Simulation summary

According to r2SCAN, an O vacancy holding one H (charge 0; as H on metal; the missing O was bonded to 1 In, 2 Ga and 1 Zn; nearest metals Ga at 1.8 Å, Zn at 2.1 Å, In at 2.3 Å, Ga at 2.4 Å and In at 3.3 Å) in non-crystalline InGaZnO$_{4}$ (remark: not checked against measurements; a learned potential made the glass; it may ionize in a larger cell; this form is never the stable one in HSE06) has an In, Ga and H hyperfine-induced ESR width (SD of the full spectrum about its centre) of 333.4 mT, an rms width of the whole ESR spectrum from In, Ga and H hyperfine coupling with the dominant nucleus omitted of 22.5 mT and a spin participation number divided by the number of atoms in the cell (N ≈ 170) of 0.061.